Task: estimate the r²SCAN result for Ba substituting for La in LaIr3Pt2 (P6/mmm) (1 in 6).
Answer: electronic DOS in a window of about ±0.4 eV centered on the Fermi energy 0.800 states/eV per atom

Q: What does r2SCAN+D3(BJ) give for Te replacing Se (TeSe) (site 8 of 8) in TaW$_{2}$MoSe$_{8}$ (Cm) (with 12.5% tellurium)?
A: The electronic DOS in a window of about ±0.4 eV centered on the Fermi energy is 0.240 states/eV per atom.

Q: What does r²SCAN give for Zr replacing Nb (ZrNb) in TaNbN (P$\bar{3}$m1) (1 of 8 replaced)?
A: The electronic DOS in a window of about ±0.4 eV centered on the Fermi energy is 0.425 states/eV per atom.

Q: What does r2SCAN+SOC give for Te replacing Se (TeSe) in ordered ScSe$_{0.2}$S$_{0.8}$ (R$\bar{3}$m) (1 of 4 replaced)?
A: The electronic DOS in a window of about ±0.4 eV centered on the Fermi energy is 0.529 states/eV per atom.

Task: estimate the HSE06 result for Au substituting for Ag in SrMg4AgZn2 (R-3m) (1 in 4).
Answer: electronic DOS in a window of about ±0.4 eV centered on the Fermi energy 0.363 states/eV per atom

Q: What does r2SCAN+SOC give for CsCl-type VRu?
A: The electronic DOS in a window of about ±0.4 eV centered on the Fermi energy is 1.564 states/eV per atom.

Q: What does HSE06 give for Ag$_{4}$Au$_{4}$Al (Cm)?
A: The electronic DOS in a window of about ±0.4 eV centered on the Fermi energy is 0.246 states/eV per atom and the mixing energy relative to Ag$_{8}$Al and Au$_{8}$Al in the I4/mmm structure is -49.12 meV atom⁻¹.

Task: estimate the PBEsol result for Cu replacing Co (CuCo) in Fe$_{3}$Co$_{4}$Ge (P4/mmm) (1 of 16 replaced).
Answer: electronic DOS in a window of about ±0.4 eV centered on the Fermi energy 0.860 states/eV per atom, DOS spin polarization near E$_{F}$ -54.87 %, net spin magnetization integrated over the cell 55.1 Bohr magnetons and largest atomic spin magnetic moment 2.810 Bohr magnetons

Q: What does HSE06 give for Ru replacing Mo (RuMo) in WC-type MoC (1 of 18 replaced)?
A: The electronic DOS in a window of about ±0.4 eV centered on the Fermi energy is 0.134 states/eV per atom.

Task: estimate the HSE06 result for Ta substituting for Au (next to 10 Au and 2 Sn) in Au5Sn (R32) (1 in 20).
Answer: electronic DOS in a window of about ±0.4 eV centered on the Fermi energy 0.280 states/eV per atom

Task: estimate the PBEsol result for Mn replacing Cu (MnCu) (site 3 of 3) in Pt$_{6}$Cu$_{5}$Al (C2/m) (1 of 15 replaced).
Answer: electronic DOS in a window of about ±0.4 eV centered on the Fermi energy 0.588 states/eV per atom, DOS spin polarization near E$_{F}$ 5.24 %, net spin magnetization integrated over the cell 4.109 Bohr magnetons and largest atomic spin magnetic moment 3.468 Bohr magnetons

Task: estimate the HSE06 result for Fe6Mn2Co (R-3).
Answer: electronic DOS in a window of about ±0.4 eV centered on the Fermi energy 0.383 states/eV per atom, DOS spin polarization near E$_{F}$ -36.19 % and largest atomic spin magnetic moment 3.976 Bohr magnetons

Q: What does PBEsol give for a neutral Ni vacancy defect (VNi) (next to 1 Hf, 12 Ni and 1 P) in HfNi$_{11}$P (C2/m) (periodic cell with 26 atoms)?
A: The electronic DOS in a window of about ±0.4 eV centered on the Fermi energy is 1.363 states/eV per atom.

Task: estimate the r2SCAN+SOC result for Pt$_{3}$Ag$_{2}$ (P1).
Answer: electronic DOS in a window of about ±0.4 eV centered on the Fermi energy 0.774 states/eV per atom

Task: estimate the r²SCAN result for Cd replacing Ag (CdAg) (site 4 of 5) in Ag$_{5}$Al$_{3}$ (R3m) (1 of 20 replaced) (remark: doubtful).
Answer: electronic DOS in a window of about ±0.4 eV centered on the Fermi energy 0.257 states/eV per atom

Q: What does LDA give for Ca3Cu2 (P4/mbm)?
A: The electronic DOS in a window of about ±0.4 eV centered on the Fermi energy is 0.678 states/eV per atom.